r2SCAN+rVV10 predicts that the reaction P=O + HCl → P(Cl)-OH of one molecule with one P=O bond in B/P co-doped amorphous silica (3 B and 2 P per 14 Si, Si₂₈B₆P₄O₇₅ supercell) (at one 1.45 Å bond picked as typical, with the attacked P bonded to O at 1.45, O at 1.56, O at 1.56 and O at 1.58 Å, and the double bond's O to 1 P, in the product) (remark: the glass is a bond-switching model) has a distance from the attacked P to the double bond's O of 1.58 Å, a distance from the attacked P to the molecule's Cl of 2.19 Å, a distance from the molecule's Cl to the transferred H of 3.51 Å and a distance from the double bond's O to the transferred H of 0.97 Å.